Calculated properties

- W segregant at the Ta-terminated Rh(111)/WC-type TaN(0001) coincidence interface, solute replacing the most open Rh atom, one per 1.00 nm², 16:13 surface-cell coincidence, 13.9° rotation, strain on TaN 1.5% and 1.5%: r2SCAN (remark: not checked against measurements; an idealized interface, with no sites tried inside the TaN) energy change on moving the solute from a substitutional site in bulk Rh to the segregation site 1.12 eV
- Zn impurity at the Σ7 (321)[-111] symmetric tilt grain boundary of face-centered cubic Rh, solute on the Rh site 1.4 Å away from the interface plane, boundary area of 0.81 nm² per solute atom: r2SCAN (remark: this method missed its lab check) energy change on moving the solute from a substitutional site in bulk Rh to the segregation site -0.04 eV
- Cu-segregated Rh(111)/Ti(0001) coincidence interface, areal solute density 1/1.00 nm⁻², commensurate 16:13 surface cells, θ = 13.9°, ε(Ti) = 1.6%, 1.6%: r2SCAN (remark: not checked against measurements; an idealized interface, with no sites tried inside the Ti; a lower structure may exist) E_seg at the most favorable segregation site, relative to a substitutional site in bulk Rh (negative if bound) -0.23 eV
- Zr at the coincidence interface of Rh(111) with Ti-terminated TiN(111), one solute atom per 1.00 nm², matched at 16:13 surface cells, rotated by 13.9°, TiN strained by -0.4% and -0.4%: r2SCAN (remark: not checked against measurements; an idealized interface, with no sites tried inside the TiN) E_seg at the most favorable segregation site, relative to a substitutional site in bulk Rh (negative if bound) 0.04 eV